We ran LDA on Cu3AuPd2 (space group No. 123) and found that its computed band gap is 0.00 eV.